Crystal; Space group; System; Method; Remark; Result
hexagonal NaLiTe; P-62m; bismuth replacing tellurium (next to 6 Li and 3 Na), site fraction 1/9; optB88-vdW+SOC; doubtful; "net μ_spin per cell 0.484 μ_B; largest local magnetic moment (spin contribution) 0.148 μ_B; maximum absolute m_orb over all atomic sites 0.128 μ_B"
FeIrO4; I41md; Co substituting for Fe, 1 in 4; r2SCAN+rVV10; doubtful: the cells may be in different spin or electronic states, so their differences needn't come from the stated change; net μ_spin per cell 1.604 μ_B
tetragonal Y2CdSe4; I41/amd; bismuth replacing selenium, site fraction 1/16; DFT-PBEsol; doubtful; "net μ_spin per cell 0.137 μ_B; largest local magnetic moment (spin contribution) 0.040 μ_B"
orthorhombic Ba12Sr3P2Te13; Fmm2; near configuration; DFT-PBEsol; doubtful: the moment doesn't fit the electron count, so bands are partly filled on this k-mesh; "net μ_spin per cell 1.035 μ_B; largest local magnetic moment (spin contribution) 0.625 μ_B"
L12-ordered CoPt3; -; tantalum replacing platinum, site fraction 1/24; HSEsol; doubtful; net μ_spin per cell 23.83 μ_B
MgAl2TiO6; R3; P substituting for O (site 1 of 2), 1 in 24; r2SCAN+D3(BJ); -; "net μ_spin per cell 1 μ_B; largest local magnetic moment (spin contribution) 0.415 μ_B"
stannite-type CZTSe; -; rhenium replacing tin, site fraction 1/5; PBEsol+SOC; doubtful: the moment doesn't fit the electron count, so bands are partly filled on this k-mesh; "net μ_spin per cell 1.16 μ_B; largest local magnetic moment (spin contribution) 0.652 μ_B; maximum absolute m_orb over all atomic sites 0.088 μ_B"
triclinic Rb2Ba3Cu2Sb2S10; P-1; arsenic replacing sulfur (next to 1 Sb), site fraction 1/20; vdW-DF2; -; "net μ_spin per cell 0.998 μ_B; largest local magnetic moment (spin contribution) 0.274 μ_B"
tetragonal In2Al3As4Sb; I-4m2; neutral aluminum antisite on the arsenic site (site 1 of 2), 30-site supercell; r2SCAN+D3(BJ)-ATM; doubtful: the moment doesn't fit the electron count, so bands are partly filled on this k-mesh; "net μ_spin per cell 0.696 μ_B; largest local magnetic moment (spin contribution) 0.089 μ_B"
monoclinic MgZrTa2O8; P2; neutral tantalum vacancy defect (site 1 of 2), 24-site supercell; DFT-r2SCAN; -; "net μ_spin per cell 5 μ_B; largest local magnetic moment (spin contribution) 1.119 μ_B"
scheelite calcium tungsten oxide; -; bismuth replacing calcium, x_Bi = 12.5%; DFT-PBEsol; -; "net μ_spin per cell 1 μ_B; largest local magnetic moment (spin contribution) 0.137 μ_B"
InNbO4; P2/c; Lu substituting for Nb, 25% Lu; MS0; -; "net μ_spin per cell 2 μ_B; largest local magnetic moment (spin contribution) 0.613 μ_B"
scheelite-type CaMoO4; I41/a; Co substituting for Ca, 25% Co; DFT-r2SCAN; -; "net μ_spin per cell 3 μ_B; largest local magnetic moment (spin contribution) 2.641 μ_B"
trigonal InAl5As3Sb3; P3m1; neutral aluminum antisite on the antimony site (site 3 of 3), 36-site supercell; GAM; doubtful: the moment doesn't fit the electron count, so bands are partly filled on this k-mesh; "net μ_spin per cell 0.667 μ_B; largest local magnetic moment (spin contribution) 0.053 μ_B"
chalcopyrite CuAlS2; I-42d; Sn substituting for Cu, 1 in 10; optB86b-vdW; doubtful: the moment doesn't fit the electron count, so bands are partly filled on this k-mesh; "net μ_spin per cell 0.848 μ_B; largest local magnetic moment (spin contribution) 0.230 μ_B"
tetragonal Rb3MgH5; I4/mcm; gold replacing magnesium, site fraction 1/4; mTASK; -; "net μ_spin per cell 1.028 μ_B; largest local magnetic moment (spin contribution) 0.244 μ_B"
gamma-Ba4Ta2O9; P63/m; zirconium replacing tantalum, site fraction 1/4; DFT-r2SCAN; -; "net μ_spin per cell 1 μ_B; largest local magnetic moment (spin contribution) 0.492 μ_B"
trigonal Se; P3121; Mn substituting for Se, 3.7% Mn; GAM; doubtful: the moment doesn't fit the electron count, so bands are partly filled on this k-mesh; "net μ_spin per cell 3.219 μ_B; largest local magnetic moment (spin contribution) 3.725 μ_B"
orthorhombic ordered Cs0.75K0.25Cl; Cmmm; neutral cesium vacancy defect (site 2 of 2), 32-site supercell; TASK; -; "net μ_spin per cell 1 μ_B; largest local magnetic moment (spin contribution) 0.092 μ_B"
A-lanthanum(III) oxide; -; lead replacing lanthanum, site fraction 1/18; PBEsol+U; -; "net μ_spin per cell 1 μ_B; largest local magnetic moment (spin contribution) 0.232 μ_B"
orthorhombic K2NaAlP2; Ibam; mercury replacing sodium, x_Hg = 10%; DFT-PBEsol; doubtful: the moment doesn't fit the electron count, so bands are partly filled on this k-mesh; "net μ_spin per cell 0.750 μ_B; largest local magnetic moment (spin contribution) 0.129 μ_B"
Ta3Nb2Fe; Cmmm; neutral Ta-on-Nb antisite, 24-atom cell; DFT-HSE06; doubtful; net μ_spin per cell 4.679 μ_B
FrNiBr3; P63/mmc; neutral Br-on-Ni antisite, 30-atom cell; r2SCAN+rVV10; -; "net μ_spin per cell 13 μ_B; largest local magnetic moment (spin contribution) 1.554 μ_B"
Sr2MnGe2O7 melilite; -; phosphorus replacing oxygen (site 2 of 3), site fraction 1/28; r2SCAN+rVV10; -; "net μ_spin per cell 19 μ_B; largest local magnetic moment (spin contribution) 4.166 μ_B"
rhombohedral Na2LiTlCl6; R3; neutral sodium vacancy defect (site 1 of 2), 40-site supercell; DFT-r2SCAN; -; net μ_spin per cell 1 μ_B
monoclinic Ge2N2O; Cm; cadmium replacing germanium, site fraction 1/12; mBEEF; -; "net μ_spin per cell 2 μ_B; largest local magnetic moment (spin contribution) 0.606 μ_B"
rhombohedral AcFePb2O6; R3; germanium replacing lead (site 2 of 2), site fraction 1/6; DFT-r2SCAN; -; "net μ_spin per cell 15 μ_B; largest local magnetic moment (spin contribution) 4.083 μ_B"
monoclinic CsAgS3; C2/c; antimony replacing sulfur (6-fold site), site fraction 1/24; OFR2; -; "net μ_spin per cell 0.999 μ_B; largest local magnetic moment (spin contribution) 0.245 μ_B"
atokite (Pd3Sn); -; nickel replacing palladium, site fraction 1/24; DFT-r2SCAN; -; "net μ_spin per cell 0.074 μ_B; largest local magnetic moment (spin contribution) 0.092 μ_B"
1T-hafnium disulphide; P-3m1; gold replacing hafnium, site fraction 1/9; DFT-r2SCAN; -; "net μ_spin per cell 1 μ_B; largest local magnetic moment (spin contribution) 0.228 μ_B"
monoclinic hafnium dioxide; P21/c; magnesium replacing hafnium, site fraction 1/8; DFT-r2SCAN; -; "net μ_spin per cell 2 μ_B; largest local magnetic moment (spin contribution) 0.617 μ_B"
trigonal RbIrPoO6; P312; neutral interstitial copper, 27-site supercell; DFT-PBEsol; -; "net μ_spin per cell 5 μ_B; largest local magnetic moment (spin contribution) 0.722 μ_B"